formula, symmetry, case, method, remark, result, experiment
Li5Fe4Co2As6, Pmm2, -, PBEsol+DMFT at 600 K with a fixed double counting, -, magnetic-ion contribution to the states at the poorer edge of the DMFT gap (0 if there is no gap or a wide band sets it) 0.00 %, -
LiNa5B6O12, "C2, no. 5", -, r2SCAN, -, incompressibility 160 GPa, -
CaMnO(SeO3), R-3, -, r2SCAN+U, -, max. atomic moment 3.95 μ_B; net magnetization 0.00 T; magnetic energy difference ΔE = E_other − E_FM (lowest-energy other order) -42 meV per magnetic atom, -
beta-B2O3, Cmc21, -, G0W0 with the Bethe-Salpeter equation (from r2SCAN), "estimated for the indirect exciton, with the direct one at 11.39 eV", computed G0W0+BSE optical gap 11.13 eV, B2O3 (amorphous): optical gap = 7.2 eV
GeTeSe, "C2/m, no. 12", -, r2SCAN+rVV10, -, net magnetization 0.00 μB per atom, -
MoTa2N5, "Pnn2, no. 34", -, r2SCAN, -, volumetric mass density 8.73 g/cm3; formation energy with respect to competing phases 80 meV/atom; cohesion energy 6.62 eV/atom, -
DyFeC, P42/mmc, -, r2SCAN, -, altermagnetic (AM) stabilisation energy ΔE = min(E_non-AM) − min(E_AM) -154.8 meV per magnetic atom, -
NiSb2Te5, "P-1, no. 2", -, r2SCAN+rVV10, -, mean atomic volume 30.0 Å^3/atom, -
KBaNbMoO6, I4122, "j: 0.1, double counting: following, bands: r2scan, kelvin: 600", "r2SCAN+DMFT at 600 K with J = 0.1 eV, paramagnetic", -, "DMFT spectral gap in the paramagnetic state 0.0 eV; mass renormalisation factor within DMFT 1.42; DMFT Sommerfeld coefficient C_el/T per formula unit 18.0 mJ/(mol K²); largest long-time local moment (z component, paramagnetic DMFT) 0.41 μ_B; largest instantaneous local magnetic moment along one axis from DMFT 1.59 μ_B", -
Tl4O4C, "P21/m, no. 11", -, r2SCAN, -, mean atomic volume 20.2 Å^3/atom, -
MgSi3, "P21/m, no. 11", NSP calculation, r2SCAN, -, mean atomic volume 19.7 Å^3/atom, -
Fe3H, "P4/nmm, no. 129", -, r2SCAN, -, max. atomic moment 2.77 μ_B; net magnetization 2.43 T; abs((N_↑ − N_↓)/(N_↑ + N_↓)) at E_F 43 %; magnetic energy difference ΔE = E_other − E_FM (lowest-energy other order) 190 meV per magnetic atom, -